At the DFT (PBEsol) level, Cd2Mn2SeTe3 (Cm) shows a lattice constant a of 14.55 Å, a b of 4.441 Å, a unit-cell parameter c of 7.677 Å, a calculated density of 5.417 g/cc, a ⟨d<sub>NN</sub>⟩ of 2.627 Å and a β angle of the conventional unit cell of 100.3 °. At the PBE+U level, Fe<sub>3</sub>SbO<sub>4</sub>F<sub>3</sub> (R32) shows a mean atomic volume of 21.6 Å³/atom.